Simulation summary

Hf12ZrAl3 (space group P4/mmm, No. 123), neutral zirconium-on-aluminum antisite defect (site 2 of 2), supercell of 32 atoms / DFT-r2SCAN / DOS near E_F (about ±0.4 eV) 1.003 states/eV per atom
WAs2 (tungsten diarsenide) (space group C2/m, No. 12), tantalum atom occupying a tungsten lattice site, 16.7% Ta substitution / DFT-r2SCAN / DOS near E_F (about ±0.4 eV) 0.400 states/eV per atom
WTi3C4 (space group I4/mmm, No. 139), vanadium atom occupying a tungsten lattice site, 1 out of 4 / SevenNet-l3i5 (machine-learned potential) / substitution energy -0.42 eV
TaRhP (space group P31m), neutral Rh-on-P antisite (9-fold site), 27-atom cell / r²SCAN+SOC (remark: doubtful: the average over energy may be far from the value at the Fermi level itself, and can even change the other way) / DOS near E_F (about ±0.4 eV) 0.448 states/eV per atom
WMoIrAg (space group Pmm2, No. 25), neutral tungsten-on-silver antisite defect (next to 4 Ag, 6 Mo and 2 W), 32-site supercell, all Δμ = 0 relative to the elemental phases / DFT-HSE06 (remark: doubtful: it includes the strain energy of another functional's geometry) / E_form -0.56 eV
AtBr2Cl (space group Cmc21) / r²SCAN+D3(BJ) (remark: doubtful: it relaxed to a cell whose proportions differ from the given one's by over 8%) / V/N 34.2 A^3/atom
RuRhCoAl3 (space group P3m1, No. 156), iron atom occupying an aluminum lattice site (next to 6 Al, 3 Co, 2 Rh and 3 Ru), 1 out of 18 / DFT-r2SCAN (remark: doubtful) / unit-cell edge length a 4.148 Å / cell length c 5.100 Å / average bond length at the dopant site (14 nearest neighbors) 2.701 Å / ΔV/V (per-atom volumes) 0.439 %
KLaTi2O6 (space group Imm2), F substituting for O (site 2 of 3), 1 in 24 / r²SCAN+D3(BJ)-ATM / calculated widest DOS gap near the Fermi level E_F 2.478 eV / calculated E_gap (HOMO-LUMO) 0.000 eV
Mo3B2 (space group P4/mbm, No. 127), cobalt atom occupying a molybdenum lattice site (12-fold site), 1 out of 18 / DFT-r2SCAN (remark: doubtful) / substitution energy 0.05 eV
(001) Hf4ZrC5 surface (space group I4/m, No. 87), d_slab = 9.2 Å / DFT-r2SCAN / average distance from each atom to its closest neighbor 2.276 Å / vertical distance between the film's topmost and bottommost nuclei 6.960 Å / shortest interatomic distance 2.228 Å
Ni5SiAs (space group P4/mmm, No. 123) / DFT-r2SCAN / DOS near E_F (about ±0.4 eV) 0.514 states/eV per atom
Rb2KTcO4 (space group I-4), (100) surface, 9.5 Å film / SCAN+rVV10 / ionization potential (IP) 2.99 eV
(11-20) BeCd2ZnS4 surface (space group R3m, No. 160), d_slab = 7.7 Å / DFT-r2SCAN / ionization potential (IP) 6.34 eV
Ti3MnRh4 (space group P4/mmm), neutral Ti vacancy (next to 4 Mn, 8 Rh and 2 Ti), 32-atom cell / DFT-PBEsol (remark: not the ground state) / average outward relaxation of the first-neighbor shell around the defect -0.003 Å / largest host-atom relaxation distance 0.111 Å
antiferrodistortive strontium titanate, potassium atom occupying a titanium lattice site, 1 out of 8 / DFT-PBEsol / substitution energy 13.43 eV
CdZn2Se3 (space group P31m), (10-10) surface, 6.1 Å film / DFT-HSE06 / E_vac − E_CBM 3.48 eV
Cd2HgTe3, (010)-oriented slab, slab thickness ca. 14 Å, Miller indices {110} in the underlying cubic lattice, S substitution at the outermost Te positions / DFT-HSE06 / ionization potential (IP) 5.64 eV
Zr4Te3Se (space group Pm, No. 6) / DFT-r2SCAN / V/N 23.8 A^3/atom
Ba2MgAu6Si (space group R-3m), In substituting for Au, 1 in 18 / DFT-PBEsol / substitution energy 0.55 eV
Co4Ni3 (space group P63/m, No. 176), neutral nickel-site vacancy, supercell of 28 atoms / DFT-r2SCAN / average outward relaxation of the first-neighbor shell around the defect -0.025 Å / largest host-atom relaxation distance 0.047 Å
NbNi3 (space group P63/mmc, No. 194) / DFT-HSE06 / DOS near E_F (about ±0.4 eV) 0.337 states/eV per atom / arithmetic mean of the Voigt and Reuss shear moduli 101.9 GPa / E_VRH 266.5 GPa / C11 409.9 GPa / C12 156.6 GPa / C13 138.6 GPa
Sr4GaSi3 (space group Pmm2), Pb substituting for Ga, 1 in 4 / HISS (remark: doubtful: the average over energy may be far from the value at the Fermi level itself, and can even change the other way) / DOS near E_F (about ±0.4 eV) 0.218 states/eV per atom
Mg3ZnO4 (space group Pm, No. 6) / DFT-PBEsol / calculated density 3.534 g/cm^3 / average distance from each atom to its closest neighbor 1.970 Å / unit-cell edge length a 5.608 Å / unit-cell edge length b 3.254 Å / cell length c 10.58 Å / β (conventional cell) 100.0 deg
Mo2CoNi (space group P4/mmm, No. 123), neutral cobalt-site vacancy, 32-site supercell, all Δμ = 0 relative to the elemental phases / DFT-PBEsol / E_form 2.07 eV
Ca5RhPd4 (space group P4/mmm) / DFT-r2SCAN / V/N 21.0 A^3/atom
B3N2P (space group I-4m2) / DFT-PBEsol / C33 567.4 GPa / C44 291.9 GPa / isotropic Poisson ratio (VRH) 0.148 / hardness (Vickers, empirical estimate) 38.12 GPa / isotropic aggregate V_P 13.54 km s⁻¹ / transverse wave speed c_T in a polycrystalline solid 8.704 km s⁻¹
(100) FePd2Ni6 surface (space group C2/m, No. 12), d_slab = 10.2 Å / DFT-PBEsol / vacuum work function 4.66 eV
La8As5P (space group I-4) / r²SCAN+SOC / formation energy -1.54 eV atom⁻¹
(100) CaFeO2Cl surface (space group C2/m, No. 12), d_slab = 14.1 Å / DFT-r2SCAN (remark: not the ground state) / average distance from each atom to its closest neighbor 2.133 Å / vertical distance between the film's topmost and bottommost nuclei 13.73 Å / shortest interatomic distance 1.732 Å
(110) Fr2NaFeCl6 surface (space group Fm-3m, No. 225), d_slab = 7.3 Å / optPBE-vdW (remark: doubtful: it includes the strain energy of another functional's geometry) / specific surface energy 0.32 J/m2
(010) MgCd2Zn2S5 surface (space group Cm, No. 8), d_slab = 3.9 Å / DFT-PBEsol / ionization potential (IP) 6.16 eV
HfW2TiO8 (space group Cmm2, No. 35), neutral interstitial hydrogen atom, supercell of 24 atoms / DFT-r2SCAN / DOS near E_F (about ±0.4 eV) 0.325 states/eV per atom